{"formula": "ordered Sn0.3Si0.7", "sg": "I-4m2, tetragonal", "xc": "optB88-vdW", "remark": "doubtful: it includes the strain energy of another functional's geometry", "formation energy from the elements [eV per atom]": 0.15}
{"formula": "CrFePt2P2", "sg": "P-62m", "xc": "DFT (PBE)", "formation energy from the elements [eV per atom]": -0.28}
{"formula": "triiron silicide", "sg": "Pm-3m, cubic", "xc": "LAK", "remark": "doubtful", "formation energy from the elements [eV per atom]": -0.10, "experiment": "Fe3Si (Fm-3m): formation enthalpy -94.13 kJ/mol"}
{"formula": "Ba3ZrNbSnO9", "sg": "Amm2", "xc": "MACE-MPA-0 (machine-learned potential)", "formation energy from the elements [eV per atom]": -2.88}